tetragonal Lu1 Os2 Si2 (I4/mmm), (100) face, 4.1 Å thick film; PET-MAD-S 1.6 (machine-learned potential); surface energy: 2.50 J/m2